r2SCAN+rVV10 run on nonpolar o-phase (Pbcn) Hf0.5Zr0.5O2 (110) film with 4 layers of metal ions and vacuum on both sides, orientation given in the axes of a 5.0 × 5.7 × 5.2 Å cell, Hf planes alternating with Zr planes, 2 H2O per surface, in-plane cell area 39 Å² (remark: not checked against measurements) finished: effective coordination number in cation layer 1 (counted from the surface, mean of both faces) = 5.8, effective coordination number in cation layer 2 (counted from the surface, mean of both faces) = 5.8
r2SCAN+rVV10 run on freestanding (110)-oriented rutile GeO2 (P42/mnm) film 4 cation layers thick, 2×1 surface cell of 36 Å², each face with 1 units of 3 O exchanged for 2 N (remark: not checked against measurements) finished: effective coordination number in cation layer 1 (counted from the surface, mean of both faces) = 4.8, effective coordination number in cation layer 2 (counted from the surface, mean of both faces) = 6.0